OH-terminated amorphous SiO2 (4.1 OH nm⁻²), band of the symmetric C-H stretch of CH2 bonded to C and Si (one mode per cell) at the reacting site before the step O-H* + O-Si(nPr)Cl2* → (O)2Si(nPr)Cl* + HCl (earlier: Si(nPr)Cl3 binds at O-H and loses Cl as HCl), 1.5 nm² cell; r2SCAN+rVV10 (remark: such values missed their lab check in r2SCAN+rVV10; one small patch, and a learned potential made the glass); harmonic wavenumber: 2995 cm-1; anharmonic wavenumber (Morse estimate): 2866 cm-1; harmonic wavenumber with D in place of H: 2179 cm-1
adsorbate-free Rh(111), band of the antisymmetric deformation of CH3 bonded to N (the lower in wavenumber of 2 such; 2 modes per cell) at the reacting site after the step SiMe3(NMe2) → SiMe3* + NMe2*, 1.0 nm² cell; r2SCAN+rVV10 (remark: such values missed their lab check in r2SCAN+rVV10; the product may have lower forms); harmonic wavenumber (intensity-weighted mean): 1395 cm-1; harmonic wavenumber with D in place of H: 1002 cm-1
cubic yttrium oxide (space group #206), H_i–Hf_Y pair, charge 0, C1 symmetry, local vibrational mode: the 3rd highest of 3; PBEsol at r2SCAN's lattice; harmonic wavenumber: 919 cm-1
amorphous HfO2 with 6.7 OH per nm², band of the O-H stretch of OH bonded to two Hf (one mode per cell) at the reacting site after the step O-H* + MoO2Cl2 → O-MoO2Cl* + HCl, 1.2 nm² cell; r2SCAN+rVV10 (remark: such values missed their lab check in r2SCAN+rVV10; one small patch, and a learned potential made the glass; the product may have lower forms); harmonic wavenumber: 3805 cm-1; anharmonic wavenumber (Morse estimate): 3618 cm-1; harmonic wavenumber with D in place of H: 2770 cm-1
zinc-blende ZnS(110), with one H2S for each top Zn, a third of them split into SH and H, band of the wag of SH2 bonded to Zn (mixed with the rock of SH2 bonded to Zn; the lower in wavenumber of 2 such; 2 modes per cell) at the reacting site before the step S-H* + HfCl4 → S-HfCl3* + HCl, 1.2 nm² cell; r2SCAN+rVV10; harmonic wavenumber (intensity-weighted mean): 512 cm-1; harmonic wavenumber with D in place of H: 373 cm-1
otherwise H-covered Si(110), band of the Si-H stretch of SiH bonded to Ge and two Si (one mode per cell) beside the reacting site before the step SiHCl3(g) → SiHCl2* + Cl* (at two bonded surface atoms (bare Ge and bare Ge)), 1.3 nm² cell; r2SCAN+rVV10; harmonic wavenumber: 2130 cm-1; anharmonic wavenumber (Morse estimate): 2049 cm-1; harmonic wavenumber with D in place of H: 1532 cm-1
GaN(10-10) (bare), band of the antisymmetric deformation of CH3 bonded to Si (6 modes per cell) at the reacting site after the step SiMe3(NMe2) → SiMe3* + NMe2*, 1.0 nm² cell; r2SCAN+rVV10 (remark: the product may have lower forms); harmonic wavenumber (intensity-weighted mean): 1448 cm-1; harmonic wavenumber with D in place of H: 1049 cm-1
bare Cu(110), band of the symmetric N-C stretch of CH3 bonded to N (one mode per cell) at the reacting site after the step SiMe3(NMe2) → SiMe3* + NMe2*, 1.1 nm² cell; DFT (PBEsol) (remark: such values missed their lab check in r2SCAN+rVV10; the product may have lower forms); harmonic wavenumber: 934 cm-1